Computed values

Compound, Symmetry, System, Functional, Remark, Result
BAl2P3, Immm, -, PET-OMAD-S (machine-learned potential), without LO-TO splitting, highest-frequency Γ mode without LO–TO splitting 362 cm-1
Ca3BAsO3, P6_3/mmc, -, GGA-PBEsol, -, bulk modulus 68 GPa
Y2ScZn, P4mm, -, r2SCAN+SOC, -, average DOS within approximately ±0.2 eV of the Fermi level 1.103 states/eV per atom; average Fermi velocity 2.095 10⁵ m/s
Ga3Al4As7, R3m, -, r²SCAN, -, mean atomic volume 22.8 Å³ per atom
SrPtGaSn2, Fmm2, -, HSE, -, calculated electronic band gap 0.00 eV
Au3Zn, Cmmm, on the lattice of Au3Ag, HSE, doubtful, average Fermi velocity 13.16 10⁵ m/s
MgCuF4, P2_1/c, -, AM05+SOC, -, magnetic moment 0.17 μ_B/atom
InAl5Sb6, P3m1, -, r²SCAN, -, mean atomic volume 30.4 Å³ per atom